crystal	symmetry	functional	remark	result
Cs2SnF2Br2Cl2	Fmmm	HSE06	-	volume 33 A^3/atom
NiSiP₂	P4̄m2	MACE-MPA-0 (machine-learned potential)	without LO-TO splitting	ω_max(Γ) 344 cm^-1
CsRbZn2Bi2	P4mm	PET-MAD-S 1.6 (machine-learned potential)	-	C44 5.29 GPa; Hill-averaged Poisson ratio 0.254; longitudinal sound speed in the polycrystalline material 2.062 km s⁻¹; polycrystalline shear wave velocity 1.183 km s⁻¹; θ_D from the mean sound velocity 119.8 K
La₂FeAlO₆	C2/m	r²SCAN	-	magnetic moment 0.5 μB per atom